Crystal; Symmetry; System; Functional; Remark; Result
rhombohedral BaNiGa2; R-3m; (11-20) slab, 10.4-Å-thick slab; r2SCAN-L; -; work function φ 2.9 eV
B20 manganese silicide; P213; (001) slab, 4.5-Å-thick slab; DFT (r2SCAN); doubtful: it includes the strain energy of another functional's geometry; surface energy per unit area 1.7 J/m^2